Compound	Space group	Case	Method	Result
V2W	-	thin (10-10)-oriented layer, thickness ≈ 11 Å, indexed as {211} in the underlying cubic cell, Nb substituted for the outermost V	HISS+SOC	electronic DOS in a window of about ±0.2 eV centered on the Fermi energy 0.689 states/eV per atom
MgHgS2	Cm	-	PBEsol	bulk modulus 58 GPa
La2CrNiO6	R-3	-	r2SCAN	crystal density 6.913 g/cm3; average nearest-neighbour interatomic distance 2.032 Å; cell parameter a 5.528 Å; lattice constant c 13.19 Å; mean separation ⟨d⟩ between nickel and its 6 closest neighbors 2.014 Å; mean separation ⟨d⟩ between chromium and its 6 closest neighbors 1.926 Å
MgCdZn4S2Se4	P1	-	SevenNet-l3i5 (machine-learned potential)	cell volume per atom 23.9 Å³ per atom